the reaction BC* → B* + C* on Al/Ir-terminated IrAl(110) was studied in r²SCAN+rVV10//rev-vdW-DF2 (remark: not checked against measurements), where its reaction energy E_rxn, non-interacting separate adsorbates equals 0.16 eV.
Within RPBE on r²SCAN+rVV10 geometries, a shorted capacitor of wurtzite GaN (0001) between Ag(111) electrodes (8 cation planes thick, fcc Ag strained to fit the film, abrupt single-domain model) (remark: the same calculation in HSE06 missed its lab check; in GaN, electron barriers came out too high and hole barriers too low) is found to have a Schottky barrier for electrons Φ_Bn (P away from the contact) of 1.62 eV, an n-type SBH (polarization into the interface) of 0.80 eV, a φ_Bp at the interface where P points from the electrode into the film of 0.43 eV and a hole Schottky barrier height with polarization pointing toward the interface of 1.25 eV.